Cu₈Ir(1 0 0) [I4/mmm, #139], 7.6 Å film | rMS-RPBEl | DOS near EF (about ±0.2 eV) 0.483 states/eV per atom
Sc₅PSe₄ [I4/m, #87] | LDA | DOS near EF (about ±0.2 eV) 0.510 states/eV per atom
RuPtNi2 [I-4m2], (100) surface, 3.6 Å film | HISS | DOS near EF (about ±0.2 eV) 0.260 states/eV per atom | spin polarization near the Fermi level -14.02 % | maximum local spin moment 2.437 μ_B
Mg2Pd4Sn3 [C2/m], (110) surface, 7.8 Å film | SCAN+rVV10 | DOS near EF (about ±0.2 eV) 0.396 states/eV per atom
La2Pt6Zn [P-3m1] | HSE | DOS near EF (about ±0.2 eV) 0.251 states/eV per atom
Ru₂VNb [P4/mmm, #123] | GGA-PBEsol | DOS near EF (about ±0.2 eV) 0.905 states/eV per atom | average electron speed at the Fermi level 3.663 10⁵ m/s | G_Hill 86.00 GPa | E_VRH 232.5 GPa | elastic stiffness constant C11 434.1 GPa | elastic stiffness constant C12 145.6 GPa
InRh₅Ta₄(1 1 0) [P4/mmm, #123], 6.1 Å film | r²SCAN | DOS near EF (about ±0.2 eV) 0.738 states/eV per atom
RuLa₆Te₅(0 1 0) [C2/m, #12], 13.4 Å film | r²SCAN | DOS near EF (about ±0.2 eV) 0.760 states/eV per atom
Al₄Ni₂PtIr(1 0 0) [I4mm, #107], 6.1 Å film | HSE | DOS near EF (about ±0.2 eV) 0.380 states/eV per atom
TaTi₂ [P6/mmm, #191] | rev-vdW-DF2 | DOS near EF (about ±0.2 eV) 1.348 states/eV per atom | average electron speed at the Fermi level 2.767 10⁵ m/s
AuPtCaSr(1 1 0) [F4̄3m, #216], 10.2 Å film | TM (remark: doubtful) | DOS near EF (about ±0.2 eV) 0.464 states/eV per atom
ZnSc₂Mg(1 1 0) [P4mm, #99], 4.4 Å film | AM05 | DOS near EF (about ±0.2 eV) 1.257 states/eV per atom
Al₃NiCa₃Si₂(101̄0) [P6̄2m, #189], 5.9 Å film | BLYP | DOS near EF (about ±0.2 eV) 1.114 states/eV per atom
Nb3Pd, (010) film, about 9 Å thick ({110} on the underlying cubic axes), with Zr for the outermost Nb | GGA-PBEsol | DOS near EF (about ±0.2 eV) 1.267 states/eV per atom
Pd₄BaGe₄ [I4/m, #87] | MS-PBEl | DOS near EF (about ±0.2 eV) 0.291 states/eV per atom
CrP₂ (chromium diphosphide), slab model of the (100) surface, about 7 Å thick | LDA | DOS near EF (about ±0.2 eV) 0.575 states/eV per atom